Simulation summary

When Ba1 F8 O2 V2 [P622, hexagonal] is calculated with HSE06, the calculated direct gap Eg^dir is 5.59 eV, the density ρ is 2.43 g/cm3 and the signed distance to the hull of all other phases (positive above) is -37 meV atom⁻¹.

We ran r²SCAN on In1 Mg3 N3 [R3m, rhombohedral] and found that its calculated direct gap Eg^dir is 1.19 eV.

When Ba2MnSi2O7Cl [P4bm] is calculated with HSE06, the calculated direct gap Eg^dir is 4.28 eV, the density ρ is 4.50 g/cm3 and the signed distance to the hull of all other phases (positive above) is -12 meV atom⁻¹.

When Ba3 Ir1 O6 [C2/m, monoclinic] is calculated with HSE06, the calculated direct gap Eg^dir is 2.05 eV.

When Bi2 O7 Sr2 [Imma, orthorhombic] is calculated with HSE06, the calculated direct gap Eg^dir is 1.86 eV.

We ran r2SCAN+U on F5 Fe1 Mn1 [P-1, triclinic] and found that its calculated direct gap Eg^dir is 2.02 eV.

When B1 Ca1 F1 Mg1 O3 [Pnma, orthorhombic] is calculated with HSE06, the calculated direct gap Eg^dir is 6.40 eV.

When CrS [C2/c] is calculated with HSE06, the calculated direct gap Eg^dir is 2.11 eV and the density ρ is 4.01 g/cm3. In the lab, it shows a density of 4.09 g/cm³ (monoclinic, theoretical density).

We ran r2SCAN+rVV10 on O1 Te1 [P2_1, monoclinic] and found that its calculated direct gap Eg^dir is 0.84 eV.

We ran HSE06 on B1 Ni1 O2 [I-42d, tetragonal] and found that its calculated direct gap Eg^dir is 2.22 eV and its density ρ is 5.31 g/cm3.

When Al1 Ca1 O6 Sm1 Ti1 [Pc, monoclinic] is calculated with B3LYP (remark: 4f levels left out), the calculated direct gap Eg^dir is 5.19 eV and the calculated E_gap with SO coupling is 5.17 eV.

When B1 Ba2 Cu1 O5 [P6_3/m, hexagonal] is calculated with r²SCAN, the calculated direct gap Eg^dir is 0.96 eV.

When F1 Sb1 Sr2 [P4/nmm, tetragonal] is calculated with r²SCAN, the calculated direct gap Eg^dir is 1.42 eV.

We ran r2SCANh on La3 O3 Sb1 [C2/m, monoclinic] and found that its calculated direct gap Eg^dir is 1.57 eV, its density ρ is 6.28 g/cm3 and its signed distance to the hull of all other phases (positive above) is -11 meV atom⁻¹.

When O6 Ru1 Y2 Zn1 [Pbcm, orthorhombic] is calculated with r²SCAN, the calculated direct gap Eg^dir is 0.30 eV.

We ran HSE06 on NaV2O4 [Cmcm] and found that its calculated direct gap Eg^dir is 1.11 eV.

When Be4Ni3Al5O16 [C2/m] is calculated with HSE06, the calculated direct gap Eg^dir is 2.21 eV, the density ρ is 4.38 g/cm3 and the signed distance to the hull of all other phases (positive above) is 95 meV atom⁻¹.

When Ba1 Ir2 O5 [P-1, triclinic] is calculated with r2SCANh, the calculated direct gap Eg^dir is 0.21 eV and the density ρ is 8.94 g/cm3.

We ran r2SCAN0 on Li2BaCl4 [I422] and found that its calculated direct gap Eg^dir is 7.57 eV, its density ρ is 2.79 g/cm3 and its signed distance to the hull of all other phases (positive above) is 53 meV atom⁻¹.

When Ba2GaF7 [C2/c] (no spin) is calculated with r2SCAN+U, the calculated direct gap Eg^dir is 7.38 eV.

When Ge1 Mo1 O4 [C2/m, monoclinic] is calculated with HSE06, the calculated direct gap Eg^dir is 1.71 eV.

When Ga1 Hg2 Li1 S4 [I-4, tetragonal] is calculated with HSE06, the calculated direct gap Eg^dir is 2.16 eV.

When Al5 La4 O18 Os1 Sr2 [P-3, trigonal] is calculated with HSE06, the calculated direct gap Eg^dir is 2.61 eV, the density ρ is 6.74 g/cm3 and the signed distance to the hull of all other phases (positive above) is 6 meV atom⁻¹.

When Be1 F4 O10 Se1 Te4 [Pm, monoclinic] is calculated with HSE06+D3, the calculated direct gap Eg^dir is 5.13 eV, the density ρ is 4.78 g/cm3 and the signed distance to the hull of all other phases (positive above) is 28 meV atom⁻¹.